First-principles data

1. AlF/Rh(100), 1.16 nm² cell: harmonic free energies on r2SCAN+rVV10//rev-vdW-DF2 (remark: not checked against measurements; rough, and ignores reactions; a lower bound, as no denser layer was counted) equilibrium coverage (200 °C, under 10 Pa of AlF) 13.8 per nm², equilibrium coverage (300 °C, under 10 Pa of AlF) 13.8 per nm², equilibrium coverage (400 °C, under 10 Pa of AlF) 13.8 per nm²
2. an adlayer of AlF on Ir(100), 1.19 nm² cell: harmonic free energies on RPBE//rev-vdW-DF2 (remark: not checked against measurements; rough, and ignores reactions) equilibrium coverage (400 °C, under 10 Pa of AlF) 11.8 per nm²
3. an adlayer of NH3 on Al-terminated Ni2Al3(10-11), 1.21 nm² cell: harmonic free energies on optB88-vdW//rev-vdW-DF2 (remark: not checked against measurements; rough, and ignores reactions) equilibrium coverage (200 °C, under 10 Pa of NH3) 0.0 per nm², equilibrium coverage (300 °C, under 10 Pa of NH3) 0.0 per nm², equilibrium coverage (400 °C, under 10 Pa of NH3) 0.0 per nm²